DFT results

[MACE-MPA-0 (machine-learned potential)] Ni2Sn2Sb (space group P-1, no. 2), bismuth-on-antimony substitution, 1 in 6: substitution energy E_sub = 0.46 eV
[PET-OMat-S (machine-learned potential)] YSiO (space group R-3m, no. 166), arsenic-on-silicon substitution, 1 in 14: substitution energy E_sub = 0.04 eV
[MACE-MPA-0 (machine-learned potential)] V2Pt9Ag (space group P4/mmm, no. 123), nickel-on-platinum substitution (site 1 of 4), 1 in 18: substitution energy E_sub = 0.24 eV
[r2SCAN] FeAl2B2 (space group P4/mbm, no. 127), cadmium-on-aluminum substitution, 1 in 16 (remark: doubtful: it includes the strain energy of another functional's geometry): substitution energy E_sub = 3.23 eV
[SevenNet-l3i5 (machine-learned potential)] Hf3Ti2Ge3 (space group P63/mcm, no. 193), bismuth-on-germanium substitution, 1 in 12: substitution energy E_sub = 1.63 eV
[HSE06] CaYPt2 (space group Fm-3m, no. 225), iridium-on-platinum substitution, 1 in 16: substitution energy E_sub = 1.20 eV
[PET-OMAD-S (machine-learned potential)] MgCdZn2S4 (space group P3m1, no. 156), indium-on-cadmium substitution, 1 in 4: substitution energy E_sub = 0.62 eV
[WC] NbPtSi (space group Pnma, no. 62), hafnium-on-niobium substitution, 1 in 8 (remark: doubtful: it includes the strain energy of another functional's geometry): substitution energy E_sub = -0.96 eV
[r2SCAN] Ba2GeSe4 (space group P21/m, no. 11), phosphorus-on-selenium substitution (site 2 of 3), 1 in 16: substitution energy E_sub = 2.32 eV
[r2SCAN] SrHfO3 (space group Pnma, no. 62), potassium-on-strontium substitution, 1 in 8: substitution energy E_sub = 4.94 eV
[SOGGA] Ga5AlNP5 (space group Pm, no. 6), cadmium-on-gallium substitution (site 4 of 5), 1 in 10 (remark: doubtful: it includes the strain energy of another functional's geometry): substitution energy E_sub = 1.58 eV
[HSE06] Al6P5Sb (space group P3m1, no. 156), selenium-on-phosphorus substitution (site 5 of 5), 1 in 15: substitution energy E_sub = 0.85 eV
[PBEsol] MnAu2Ag (space group I-4m2, no. 119), palladium-on-silver substitution, 1 in 9: substitution energy E_sub = -0.65 eV
[PET-OMat-S (machine-learned potential)] B1 ZrN, tantalum-on-zirconium substitution, 1 in 27: substitution energy E_sub = 1.77 eV
[LDA] Mg4AuSn (space group R-3m, no. 166), gallium-on-magnesium substitution (10-fold site), 1 in 16 (remark: doubtful: it includes the strain energy of another functional's geometry): substitution energy E_sub = 0.11 eV
[rVV10] Zr2TiSnS8 (space group P2/m), N substituting for S (site 2 of 4), 1 in 16: substitution energy E_sub = 1.74 eV
[BEEF-vdW] Pb2As3O6Br (space group P21/m), Sn substituting for As (site 1 of 3), 1 in 12 (remark: doubtful: it includes the strain energy of another functional's geometry): substitution energy E_sub = 0.61 eV
[LDA] Heusler TiCo2Al, tantalum-on-cobalt substitution, 1 in 16 (remark: doubtful: it includes the strain energy of another functional's geometry): substitution energy E_sub = 2.90 eV
[PBEsol] double perovskite MgLa2GeO6, tin-on-magnesium substitution, 1 in 4: substitution energy E_sub = 6.09 eV
[r2SCAN] ScCuHfS4 (space group Imma, no. 74), arsenic-on-sulfur substitution (next to 1 Cu, 1 Hf and 2 Sc), 1 in 16: substitution energy E_sub = 2.80 eV
[r2SCAN] Pd9NiSn2 (space group P4/mmm), Pb substituting for Sn, 1 in 4 (remark: doubtful: it includes the strain energy of another functional's geometry): substitution energy E_sub = 0.58 eV
[r2SCAN] ScIn2AlN4 (space group Amm2, no. 38), zirconium-on-scandium substitution, 1 in 4: substitution energy E_sub = 0.88 eV
[PBEsol] ZrNb3N4 (space group P-6m2, no. 187), phosphorus-on-nitrogen substitution (next to 6 Nb), 1 in 16: substitution energy E_sub = 3.31 eV
[r2SCAN] MnCo2CSn (space group P4/mmm, no. 123), nickel-on-cobalt substitution, 1 in 12 (remark: doubtful): substitution energy E_sub = -0.10 eV
[HSE06] Y6Si2SbTe3 (space group P-1, no. 2), germanium-on-silicon substitution, 1 in 6 (remark: doubtful: it includes the strain energy of another functional's geometry): substitution energy E_sub = -0.39 eV
[BEEF-vdW] χ-WCo3, gold-on-cobalt substitution, 1 in 18 (remark: doubtful: it includes the strain energy of another functional's geometry): substitution energy E_sub = 1.65 eV
[HSE06+D3(BJ)] HfSe3 (space group P21/m, no. 11), tellurium-on-selenium substitution (site 2 of 3), 1 in 24 (remark: doubtful: it includes the strain energy of another functional's geometry): substitution energy E_sub = 0.53 eV
[BEEF-vdW] Zr5S8 (space group R-3m), Cl substituting for S (4-fold site), 1 in 32 (remark: doubtful: it includes the strain energy of another functional's geometry): substitution energy E_sub = 0.07 eV
[vdW-DF2] AgInTe2 (space group I-42d), P substituting for In, 1 in 8 (remark: doubtful: it includes the strain energy of another functional's geometry): substitution energy E_sub = 1.89 eV
[PBEsol] WAl5 (space group P6322, no. 182), magnesium-on-tungsten substitution, 1 in 8: substitution energy E_sub = 2.05 eV
[PBEsol] L12 Fe3Ga (space group Pm-3m), Hg substituting for Ga, 1 in 8: substitution energy E_sub = 1.90 eV
[MACE-MPA-0 (machine-learned potential)] GeSi5 (space group Pmn21, no. 31), gallium-on-germanium substitution, 1 in 4: substitution energy E_sub = 0.28 eV